{"compound": "the gas-phase dissociative electron attachment e⁻ + Te(NEtMe)2 → Te(NEtMe) + NEtMe⁻", "method": "r2SCAN-D4//ωB97X-D3(BJ)", "remark": "not checked against measurements", "thermochemical reaction threshold ΔE(0 K) [eV]": 0.94}
{"compound": "Rh", "space_group": "Fm-3m", "system": "randomly placed Zr atoms on Rh sites, 12.0 per 100 lattice sites", "method": "LDA on PBEsol geometries", "electronic density of states at the Fermi energy, N(EF) [states/(eV atom)]": 1.1}
{"compound": "monoclinic ZrO2(-111) hydroxylated to 4.5 bridged OH groups/nm²", "system": "surface Zr atom (bonded to 6 O; 1.3 Å below the adsorbate-free surface's top heavy atom) beside intact adsorbed GaMe3, surface concentration Γ = 0.75 nm⁻²", "method": "r2SCAN ΔSCF on r2SCAN+rVV10 geometries", "remark": "its lab check passed, but had no case like this; a bond of the surface opens; less sure, as electrons probably drifted into a level that the hole pulls down; less sure for a transition metal in a compound", "Zr 3d5/2 relative binding energy (substrate line set to zero) [eV]": 0.36, "final-state contribution to the Zr 3d5/2 core-level shift relative to the substrate peak [eV]": 0.04}
{"compound": "tetragonal (P42/nmc) ZrO2 with Be on 3.12% of the cation sites and compensating vacancies on 1.56% of the O sites", "system": "clamped to the polar phase's (111) plane at -2% biaxial strain, in its own lowest orientation, one quasi-random Zr31BeO63 cell", "method": "r²SCAN", "remark": "the same calculation in r2SCAN+rVV10 missed its lab check", "energy referenced to the polar Pca21 film [meV per formula unit]": -25.1}